Calculated properties

B on C's site with added H near the interface of SiO2 on the polar faces of 4H-SiC, 6.4 Å into the 4H-SiC from interface 1, the Si face, (0001), of 4H-SiC against SiO2
functional: HSE06
remark: one site in one model; a metastable level; the passivant doesn't stay bonded at the defect; this method missed its lab check
thermodynamic charge-state transition energy (-1/-2) measured from the valence band top of 4H-SiC: 2.10 eV